* ordered MgS0.25Se0.5Te0.25 (P-4m2, tetragonal): r²SCAN lattice constant a 4.264 Å, lattice constant c 11.84 Å, density 3.201 g/cm³, mean distance to the nearest neighbour 2.565 Å
* Nb5Ir (Cmmm): r²SCAN lattice constant a 4.567 Å, lattice constant b 9.820 Å, lattice constant c 4.599 Å, density 10.57 g/cm³, mean distance to the nearest neighbour 2.796 Å